Simulation summary

| Compound | Case | Functional | Remark | Lower limit of log10 of the uptake rate on TiN(100) over that on HfO2 (150 °C) | Lower limit of log10 of the uptake rate on TiN(100) over that on HfO2 (250 °C) | Lower limit of log10 of the uptake rate on TiN(100) over that on HfO2 (350 °C) | Upper limit of log10 of the uptake rate on TiN(100) over that on HfO2 (150 °C) | Upper limit of log10 of the uptake rate on TiN(100) over that on HfO2 (250 °C) | Upper limit of log10 of the uptake rate on TiN(100) over that on HfO2 (350 °C) |
|---|---|---|---|---|---|---|---|---|---|
| bare TiN(100) versus amorphous HfO2 with 6.7 OH per nm² | initial uptake of diethylzinc with no inhibitor, precursor at 10 Pa | transition-state theory on r2SCAN+rVV10 (no better than guessing on published processes) | this method missed its lab check on sticking probabilities; first steps on ideal surfaces, not a film's selectivity; one patch of a glass that a learned potential made; the limits are for a further step that takes 1 s or no time; this approach missed its lab check on selectivity; uptake on TiN(100) may be too high | -9.8 | -8.1 | -6.7 | 0.2 | -4.2 | -3.3 |